Compound & Symmetry & Case & Method & Remark & Result \\
\hline
OH adsorbed on Mo(110) precovered with 1.1 PhMe per nm² & - & surface cell area 1.75 nm² & optB88-vdW//rev-vdW-DF2 & the same calculation in rev-vdW-DF2 missed its lab check on clean surfaces; the clean surface's cell may differ in width & change in adsorbate binding energy from the clean surface (positive = weakened, negative = strengthened) 0.06 eV \\
Co (cobalt metal) & P63/mmc & free-standing (10-10) slab, 1.7 nm thick,, 16 atomic layers, Co termination top and bottom, bulk-truncated d12 = 0.71 Å & r²SCAN on rescaled PBEsol geometries & - & maximum atomic magnetic moment 1.96 μ_B; algebraically smallest magnetic moment on any atom (largest moment defined as positive) 1.80 μ_B; Σμ_i over all atoms in the 16-atom cell 29.28 μ_B \\
AlN (aluminium nitride) & - & (Si_Al–C_N) defect complex, net charge +1, electron spin 1/2, roughly Cs local symmetry & DD-PBE0 on HSE06 geometries & - & total spin population on the Al atoms 0.12 electrons; total spin population on the C atoms 0.61 electrons; total spin population on the N atoms 0.27 electrons; total spin population on the Si atoms 0.01 electrons \\
amorphous gallium zinc oxide with an atomic Ga:Zn ratio of 5:1 & - & O atom (bonded to 3 Ga; 2.51 Å from the defect) at an O vacancy with one H 2.8 Å away (charge -1; as H on metal; the missing O was bonded to 3 Ga; the metals nearest to the vacant site are Ga at 1.5 Å, Ga at 1.6 Å, Ga at 2.3 Å, Ga at 2.9 Å and Ga at 3.1 Å) & r²SCAN & such values missed their lab check; a learned potential made the glass; metals trap two of the electrons; the sign means little, as η is near 1 & ¹⁷O NMR quadrupolar coupling parameter C_Q 5.12 MHz; electric field gradient asymmetry parameter 0.96 \\
splitting of surface-bound SiH2Cl2 into adsorbed SiHCl2 and one hydrogen adatom on the silicon-terminated (10-12) face of NbSi2 precovered with 6.5 bromine atoms per square nanometer & - & surface cell area 1.53 nm² & rev-vdW-DF2 & this method missed its lab check on clean surfaces' barriers; the surface itself rearranges; the layer rearranges into a higher form than its reference, and a lower one may exist; it binds differently on the clean surface & transition-state destabilization relative to the clean surface, both energies referenced to the gas (positive = less stable) 1.66 eV \\
amorphous In-Ga-Zn-O (In:Ga:Zn = 1:1:2) & - & O atom (bonded to 1 In, 1 Ga and 2 Zn; 3.03 Å from the defect) at an O vacancy (charge +2; the missing O was bonded to 4 In; nearest metals In at 2.3 Å, In at 2.4 Å, In at 2.4 Å, Zn at 2.8 Å and In at 3.3 Å) & LAK on r²SCAN geometries & such values missed their lab check; a learned potential made the glass; includes a lasting rearrangement of the glass & ¹⁷O NMR quadrupolar coupling parameter C_Q -2.99 MHz \\
HCO on the cymene-covered Ru(0001) surface (0.6 cymene nm⁻²) & - & 1.59 nm² cell, cymene: p-cymene & r²SCAN+rVV10//rev-vdW-DF2 & the same calculation in rev-vdW-DF2 missed its lab check on clean surfaces; an adsorbed state may be short-lived; the clean surface's cell may differ in width & change in adsorbate binding energy from the clean surface (positive = weakened, negative = strengthened) 0.06 eV \\
K substituting for Au at the Σ7 (321)[-111] symmetric tilt grain boundary in fcc Au & - & 44-site bicrystal (narrowest width 5.1 Å, GBs 12 Å apart) with one K per 0.32 nm² of GB, stretched normal to the GB plane at 0 K with the lateral cell vectors frozen & GGA-PBEsol & not checked against measurements; a rearranged structure's, as it gave way in part first, so it may depend much on the loading steps; less sure, as a step didn't converge; usually a few % past an instability & ideal tensile strength σ_max (peak normal stress) 7.7 GPa \\
alpha-aluminum(III) oxide & - & (Cu_i–Ga_Al) defect complex, charge +2, spin 1/2, about C1 symmetry, nucleus: Cu with 6 O at 1.90 to 2.04 Å and 2 Al at 2.24 to 2.25 Å, part of the defect and with the most spin & PBEsol on HSE06 geometries & transition-metal guests' couplings missed their lab check; the orbital term is left out, and may be large & ⁶³Cu anisotropic hyperfine constant b (A∥ = a + 2b) 218 MHz \\
N vacancy near the interface of SiO2 on Si3N4 (model 2) & - & distance to interface 2 = 0.4 Å, in a-SiO2, Si coordination number 3 & r²SCAN & one site in one model; a metastable level in HSE06; includes a wider rearrangement of the stack; the defect moves or rebonds away from this site; the same calculation in HSE06 missed its lab check & +1/0 trap level above the valence band edge of amorphous Si3N4 2.20 eV \\
fluorinated (010) surface of β-Ga2O3, with terminal and bridging F at 2.9 and 8.7 nm⁻² respectively & - & etch step *GaF2 + HCl(g) → *GaF2-Cl + H (on 1 O) (HCl splitting its H-Cl bond), at a site with one Ga that starts bonded to F at 1.75, F at 1.99, O at 1.87, O at 1.87 and O at 2.05 Å, 1.37 nm² cell & r²SCAN+rVV10 & the surface is metastable, as it has a lower form; charges from the smooth valence density & net atomic charge of the reacting O in the TS from Bader analysis -1.25 e; net atomic charge of the reacting Ga in the TS from Bader analysis 2.01 e; net atomic charge of the reacting Cl in the TS from Bader analysis -0.45 e; net atomic charge of the reacting H in the TS from Bader analysis 0.47 e \\
CF3C(O)O adsorbed on Ir(111) precovered with 5.8 O per nm² & - & 1.03 nm² cell & r²SCAN+rVV10//rev-vdW-DF2 & the same calculation in rev-vdW-DF2 missed its lab check on clean surfaces & formation energy referenced to gas-phase H2O, CH4, HF and H2 3.90 eV; change in adsorbate binding energy from the clean surface (positive = weakened, negative = strengthened) 0.05 eV \\
BN (boron nitride) & F-43m & Ag diffusing interstitially, path: the lowest for long-range travel, charge 0 & GGA-PBEsol & not checked against measurements & minimum eigenvalue of ΔPij = Pij(saddle) − ⟨Pij(ground state)⟩, averaged over orientations, P being the elastic dipole tensor (positive for expansion) -26.9 eV; intermediate principal value of the saddle-point elastic dipole tensor relative to the orientation-averaged ground state (positive = expansive) -1.2 eV; max. principal value of the migration dipole tensor, transition state minus orientational average of the ground state (> 0 for expansion) 29.6 eV \\
HfN (hafnium(III) nitride) & Fm-3m & Pd diffusion via vacancies, substitutional on the Hf site, paired with V_Hf & optB86b-vdW on r²SCAN geometries & not checked against measurements & vacancy–solute binding energy, positive for attraction 0.10 eV \\
GaN (gallium mononitride) & - & Pt_Ga defect, charge state -1, 2 unpaired electrons, free-carrier scattering neglected, defect concentration 1 × 10²⁰ cm⁻³ & HSE06 (partly with r²SCAN force constants) + T-matrix and Boltzmann transport & the same calculation in r2SCAN missed its lab check on dopants that give free carriers; the defect's scattering is probably a little low; leaves out scattering by the defect's spin or reorientation & average phonon-defect scattering rate at 1 THz 9.9 ns⁻¹; average phonon-defect scattering rate at 1.5 THz 470 ns⁻¹; average phonon-defect scattering rate at 2 THz 55 ns⁻¹; average phonon-defect scattering rate at 3 THz 63 ns⁻¹; average phonon-defect scattering rate at 4 THz 81 ns⁻¹; average phonon-defect scattering rate at 6 THz 69 ns⁻¹ \\
β-ZrF4 (-111) surface & - & reaction Zr* + 4 F* + 3 CH3OH(g) → Zr vacancy + ZrF(OCH3)3(g) + 3 HF(g) at a top Zr atom (originally bonded to 6 F), 1.80 nm² surface cell & HSE06-D3(BJ)//r²SCAN+rVV10 & r2SCAN+rVV10 missed its lab check on which materials etch & total reaction energy per atom removed 3.62 eV \\
one H2O molecule on free-standing graphene with a four-atom hole (one C and its three neighbours) & - & - & RPBE-D3(0) on r²SCAN+rVV10 geometries & r2SCAN+rVV10 missed its lab check on the few such cases measured & physisorption energy E_phys (negative if exothermic) -0.165 eV \\
low-k organosilicate glass (SiCOH) with a 1:1 CH3:Si ratio (Si22C22O33H66 supercell) & - & reaction Si-O + H2S → Si-SH + H-O of one molecule with one Si-O bond, at one Si–O–Si linkage of 127°, 1.64 Å breaking bond selected for a low-energy saddle point, target Si bonded to 3 O and 1 C, leaving O to 2 Si & r²SCAN+rVV10 & the glass is a bond-switching model; rough, as the saddle's unstable mode wasn't resolved & zero-point energy correction to the transition-state energy relative to the free gas and the empty glass 0.10 eV \\
H2 adsorbed on Si-terminated TaSi2(10-12) precovered with 15.7 H per nm² & - & 1.53 nm² cell & rev-vdW-DF2 & the surface itself rearranges; the layer rearranges into a lower form than its reference; the search may have missed a lower arrangement of the layer & H–H bond distance in the adsorbate 0.75 angstrom \\
amorphous HfO2 with 6.7 OH groups/nm² & - & surface O atom (bonded to H and Hf, and to Sn of the adsorbate; level with the adsorbate-free surface's top heavy atom; one of 2 alike) beside intact adsorbed SnCl4, adsorbate coverage of 0.84 per nm² & PBEsol ΔSCF on r²SCAN+rVV10 geometries & its lab check passed, but had no case like this; one small patch, and a learned potential made the glass & EB(O 1s) (adsorbate-free surface E_vac = 0, calibrated to one experimental line) 536.54 eV; O 1s chemical shift referenced to the substrate's own O 1s line 2.03 eV \\
α-quartz SiO2(0001) with 9.7 F per nm² & - & etch step (*O)SiF3 + CF4(g) → *OCF3 + SiF4(g) (CF4 breaking the last Si-O back bond; once the site has reacted with 1 HF), 1.44 nm² cell & HSE06-D3(BJ)//r²SCAN+rVV10 with a ωB97M-V cluster correction & not checked against measurements & E_ads = E(surface + reactant) − E(surface) − E(reactant) -0.13 eV; relative energy of the separated products (separated reactants = 0) 0.20 eV; energy change on forming the adsorbed products from the separated reactants -0.01 eV; energy required to desorb the volatile reaction product 0.21 eV \\
TaC & Fm-3m & Sn migration by the vacancy mechanism, on Ta's site, paired with a vacancy of Ta & RPBE on r²SCAN geometries & the same calculation in r2SCAN missed its lab check & activation energy of diffusion at a fixed vacancy concentration 4.90 eV \\
amorphous indium gallium oxide with an atomic In:Ga ratio of 1:5 & - & O atom (bonded to 2 In and 1 Ga; 2.77 Å from the defect) at an O vacancy holding one H (charge +1; as H on metal; the missing O was bonded to 3 Ga; nearest metals Ga at 2.0 Å, Ga at 2.1 Å, Ga at 2.2 Å, In at 3.5 Å and In at 3.7 Å) & r²SCAN & not checked against measurements; a learned potential made the glass; without the cell's charged background, about 0.2 eV higher per unit of positive charge; with the core hole its sign may differ & O 1s binding energy shift without final-state effects, relative to the O average in the defect-free film -0.69 eV; initial-state O 1s core-level binding energy shift relative to the same atom in the defect-free structure 0.23 eV \\
a-InGaZnO4 (cooling rate 270 K/ps) & - & O atom (bonded to 2 Ga and 1 Zn; to 1 In, 1 Ga and 1 Zn without the defect; 2.47 Å from the defect) at an O vacancy with one H 3.0 Å away (charge -1; as H on metal; the missing O was bonded to 1 In, 1 Ga and 1 Zn; the metals nearest to the vacant site are Zn at 1.6 Å, In at 2.0 Å, Ga at 2.5 Å, Zn at 3.1 Å and Zn at 3.5 Å) & r²SCAN & such values missed their lab check; a learned potential made the glass; it may ionize in a larger cell; metals trap two of the electrons, and in HSE06 such forms are almost never as stable as charge +1; includes a lasting rearrangement of the glass & ¹⁷O NMR quadrupolar coupling parameter C_Q 5.18 MHz; electric field gradient asymmetry parameter 0.45 \\
ZnTe:As (F-43m, N_As = 2.8×10²⁰ cm⁻³, 1.56% of Te sites) & - & periodically arranged neutral impurities, cell dimensions from r2SCAN+rVV10 for the undoped crystal, no spin-orbit interaction & r²SCAN & the same calculation in HSE06 missed its lab check & shift of the absorption onset to higher energy on adding as many holes to the rigid bands of the undoped host 0.198 eV; conductivity effective mass of the undoped host with the same number of holes in the rigid-band model 0.509 m_0; unscreened plasma frequency ħω_p (rigid-band model of the undoped host, same hole density) 0.868 eV \\
amorphous In-Ga-Zn-O (In:Ga:Zn = 2:1:3) & - & Ga atom (bonded to 4 O; 3.53 Å from the defect) at an O vacancy (charge +2; the missing O was bonded to 1 Ga and 3 Zn; nearest metals Zn at 2.3 Å, Zn at 2.4 Å, Zn at 2.6 Å, Ga at 3.0 Å and Zn at 3.4 Å) & LAK on r²SCAN geometries & such values missed their lab check; a learned potential made the glass & ⁷¹Ga quadrupole coupling constant (C_Q) 6.1 MHz \\
a 3-atom Fe cluster on TiN(111), with a full layer of O in the places of the next N & - & lowest flat-lying form & r²SCAN+rVV10 & an idealized termination & minimum Fe–Fe distance within the cluster 2.26 angstrom; min. distance to a surface oxygen atom 1.89 angstrom; total Bader charge of the cluster 1.98 e; ms of the cluster (Hirshfeld, net) 10.2 μ_B; metal–support adhesion energy of the whole cluster, with the free cluster held in its adsorbed shape (positive if bound) 4.67 eV \\
adsorbate-free Rh(111) surface & - & ordered monolayer of the thiol C6H6S (R-SH → RS* + ½ H2, R = phenyl), surface density 4.6 molecules per nm², 2 in each cell & optB88-vdW on rev-vdW-DF2 geometries & not checked against measurements; noisy by about 0.05 eV & bare-substrate work function 5.47 eV \\
tellurantimony (diantimony tritelluride) & - & Ni_i defect & DD-RSH-CAM & this charge state isn't settled & shortest Ni–Te bond length, q = +2 2.85 angstrom \\
As on In's site near the interface of HfO2 on In-terminated InAs(001) & - & 0.1 Å into the amorphous HfO2 from interface 2, the lower cation-terminated (001) face of InAs against HfO2, at a site bonded to 2 As + 3 O & HSE & one site in one model & total spin magnetic moment (q = 0) 0.00 μ_B; As–O bond length, the shortest bond of the As atom, in charge state 0 1.796 angstrom; IAO partial charge on As (charge state 0) 1.01 e \\
wet-etch reaction in which liquid water breaks the Si-Si bond of silicon modeled as a Si(SiH3)F2-SiH3 cluster & - & no further explicit waters, etchant at 1 mol/L, direct path with no adduct & DLPNO-CCSD(T)/CBS//B3LYP-D4 plus ωB97M-V/SMD solvation & this method missed its lab check; the change with temperature is unreliable & log10(k_Eyring/s⁻¹) per bond at 80 °C in pure water -10.3; log10(k_Eyring/s⁻¹) per bond at 160 °C in pure water -6.8 \\
the reactant complex of the gas-phase ligand exchange HfH(CH3O)3 + BH3 → HfH2(CH3O)2 + BH2OCH3 & - & singlet & ωB97X-D3(BJ) & - & Hf-O bond length (bond that breaks during the reaction) 1.92 angstrom; Mayer bond index of the Hf-O bond that the reaction cleaves 1.05; B-H bond length (bond that breaks during the reaction) 1.25 angstrom; Mayer bond index of the B-H bond that the reaction cleaves 0.73; separation of the hafnium and hydrogen atoms between which the reaction forms a bond 2.19 angstrom; bond order (Mayer) of the Hf–H bond formed on going from reactants to products 0.23 \\